{"compound": "Ag2CdSnSe4", "space_group": "I-42m", "system": "P substituting for Se, 1 in 20", "method": "HSE06", "total spin moment m_s of the cell [μB]": 1, "largest local spin magnetic moment μ_spin [μB]": 0.347}
{"compound": "MoPt2-type WPt2", "method": "HSE06", "computed band-gap energy [eV]": 0.0}
{"compound": "Zr3Te", "system": "slab cut parallel to the (110) plane, approx. thickness 10 Å, Se instead of the outermost Te", "method": "HISS", "computed band-gap energy [eV]": 0.0}
{"compound": "V11Fe(0 0 1) surface", "space_group": "Immm, orthorhombic", "system": "12.4 Å thick film", "method": "r2SCAN", "specific surface energy [J m⁻²]": 2.8}
{"compound": "Ta3GaN", "space_group": "Cmcm, orthorhombic", "method": "HSE06", "computed band-gap energy [eV]": 0.0}
{"compound": "wurtz-stannite Cu2FeSiS4", "system": "substitutional boron impurity at the silicon site, substituted fraction x = 1/4", "method": "r2SCAN", "remark": "doubtful: the moment doesn't fit the electron count, so bands are partly filled on this k-mesh", "computed largest energy gap near the Fermi level [eV]": 0.563, "computed energy gap between occupied and unoccupied states [eV]": 0.000}
{"compound": "CaRhBi2", "space_group": "P4/nmm", "system": "(100) surface, 6.8 Å film", "method": "r2SCAN+SOC", "vacuum work function [eV]": 3.6}
{"compound": "La3B2N4", "system": "slab cut parallel to the (100) plane, ~7 Å thick", "method": "PBEsol", "vacuum work function [eV]": 2.7}
{"compound": "La3In4Ge", "space_group": "I4/mcm, tetragonal", "method": "r2SCAN", "remark": "doubtful: the cell's symmetry or starting geometry may have kept it from a lower structure", "density of electronic states g(E) within roughly 0.4 eV on either side of the Fermi level [states/eV per atom]": 0.613}
{"compound": "BaCaZn", "space_group": "C2/m, monoclinic", "method": "HSE06", "computed band-gap energy [eV]": 0.0}
{"compound": "Ta2MoCo9", "space_group": "P-3m1, trigonal", "method": "HSE06", "density of electronic states g(E) within roughly 0.4 eV on either side of the Fermi level [states/eV per atom]": 0.491}
{"compound": "Ca2PtO4", "space_group": "Pbam, orthorhombic", "method": "HSE06", "a-axis lattice constant [angstrom]": 5.719, "lattice parameter b [angstrom]": 9.544, "c-axis lattice parameter [angstrom]": 3.205, "calculated density [g/cm^3]": 6.441, "average nearest-neighbor distance ⟨d_NN⟩ [angstrom]": 2.108, "shortest interatomic distance d_min [angstrom]": 2.017}
{"compound": "delafossite AgInO2", "space_group": "R-3m, rhombohedral", "system": "substitutional antimony impurity at the silver site, substituted fraction x = 1/7", "method": "r2SCAN", "remark": "doubtful: differences from other cells or methods may come from unequal k-meshes, smearings or other settings", "largest local spin magnetic moment μ_spin [μB]": 0.306}
{"compound": "LiMgPtSb", "space_group": "F-43m", "system": "(110) surface, 6.9 Å film", "method": "HSE06", "remark": "doubtful: it includes the strain energy of another functional's geometry", "specific surface energy [J m⁻²]": 0.5}
{"compound": "Zr2Br5Cl", "space_group": "Amm2, orthorhombic", "system": "neutral vacant zirconium site, supercell size: 32 atoms, reference: pure elements", "method": "PET-MAD-S 1.6+D3(BJ) (machine-learned potential)", "formation enthalpy [eV]": 1.7}
{"compound": "Hf6GaBi2(10-10) surface", "space_group": "P-62m, hexagonal", "system": "6.6 Å thick film", "method": "PBEsol", "specific surface energy [J m⁻²]": 1.5}